Task: estimate the rVV10 result for rhombohedral As4 S1 Te2 (R-3m).
Answer: E_f -0.04 eV/atom

Task: estimate the BEEF-vdW result for monoclinic C₂₁H₁₂OS₂ (P2/c).
Answer: E_f -0.05 eV/atom